Crystal & Symmetry & experiment & Method & E_form [eV/atom] \\
\hline
Fe6RhPt5 & Immm & - & r²SCAN & -0.31 \\
tetragonal dinickel silicide (Ni2Si) & #129 & Ni2Si (anti-PbCl2 type, low-temperature form, Pnma): formation enthalpy = -132 kJ/mol (298 K) & r²SCAN & -0.47 \\
tetragonal V3Cu2 & #139 & - & r²SCAN & 0.00 \\
monoclinic Li4MgTeO6 & #5 & - & r²SCAN & -2.12 \\